Simulation summary

Pd9Pt2Ag (P4/mmm) | r2SCAN | d_NN(Pd–Pd) 2.76 Å | minimum palladium–platinum bond distance d_min 2.76 Å | minimum palladium–silver bond distance d_min 2.77 Å
Sr2ZnP2 (Cmc21) | r2SCAN+rVV10 shifted to the HSE06 gap | refractive index extrapolated to infinite wavelength 2.86 | high-frequency dielectric constant 8.18 | index of refraction at 589 nm 3.33 | birefringence Δn at long wavelengths 0.029 | birefringence Δn at 589 nm 0.067 | absorption threshold for vertical transitions at α = 1 μm⁻¹ 1.83 eV
MnSc2CrO6 (P21/c) | r2SCAN+U | d ln μ/d ln V of the magnetic moment μ 0.24 | B 167 GPa
lutetium oxysulfide (P-3m1) | r2SCAN | average Bader volume of Lu 12.4 Å^3 | average Bader volume of O 13.4 Å^3 | average Bader volume of S 25.2 Å^3
Zr6RhP2 (P-62m) | r2SCAN | average Bader volume of Zr 16.7 Å^3 | average Bader volume of Rh 24.5 Å^3 | average Bader volume of P 23.8 Å^3
Sc2RhGa3 (Fmmm) | r2SCAN | ρλ figure of merit along the worst transport axis 30.4 ×10⁻¹⁶ Ω m²
BaMg2Ag2Ga2 (R-3m) | r2SCAN | Ba 5p orbital occupancy per atom 6.0 | E_F-referenced center of mass of the occupied Ba 5p partial DOS -13.67 eV | Ag 4d orbital occupancy per atom 9.8 | E_F-referenced center of mass of the occupied Ag 4d partial DOS -5.10 eV | Ga 4s orbital occupancy per atom 1.6 | E_F-referenced center of mass of the occupied Ga 4s partial DOS -5.91 eV
Y2MgAg3 (P-3m1) | r2SCAN | EFG V_zz (Mg) 0.01 ×10²¹ V/m²
barium arsenide (P-3m1) | r2SCAN+rVV10 | conduction-band effective mass 0.41 m0
Sr2YRhO6 (P21/c) | r2SCAN | mean Bader charge on strontium atoms 1.62 e | mean Bader charge on yttrium atoms 2.17 e | mean Bader charge on rhodium atoms 1.86 e | mean Bader charge on oxygen atoms -1.21 e
Ag2CuF4 (C2/m) | r2SCAN | conduction-band effective mass 0.50 m0
Li2MgCdAs2 (P-4m2) | r2SCAN shifted to the HSE06 gap | refractive index extrapolated to infinite wavelength 2.89 | high-frequency dielectric constant 8.34 | index of refraction at 589 nm 3.30 | birefringence Δn at long wavelengths 0.002 | birefringence Δn at 589 nm 0.037 | absorption threshold for vertical transitions at α = 1 μm⁻¹ 1.62 eV
NaAgPuI6 (P312) | r2SCAN+U | minimum plutonium–iodine bond distance d_min 3.02 Å | minimum silver–iodine bond distance d_min 3.06 Å | minimum sodium–iodine bond distance d_min 3.22 Å
Pt5Cu3 (R-3m) | r2SCAN | computed bandgap 0.00 eV
V6CrGa (Amm2) | r2SCAN | V/N 13.2 Å^3/atom
Sr2GdO4 (Pbam) | HSE06 | computed minimum direct band gap 0.71 eV